Simulation summary

formula  symmetry  case  method  remark  classical capture barrier from the configuration-coordinate curves (electron capture at charge +1) [eV]  Marcus capture barrier (electron capture at charge +1) [eV]  classical capture barrier from the configuration-coordinate curves (hole capture at charge 0) [eV]  Marcus capture barrier (hole capture at charge 0) [eV]
θ-Al2O3  C2/m  vacancy of O, on the O site with 3 Al neighbours at a mean 1.79 Å, net spin 1 μB at charge +1 and 0 μB at charge 0, in a metastable form at charge +1  hybrid DFT (HSE06)  one charge is never the lowest (negative U); such barriers missed their lab check, and real ones can be far lower  0.87  0.87  0.27  0.21